First-principles data

SCAN run on C15 TiCo2 (remark: doubtful: it includes the strain energy of another functional's geometry) finished: enthalpy of formation = -0.22 eV/atom
HISS run on TaCu in Pm-3m finished: atomic volume = 14.9 Å³ per atom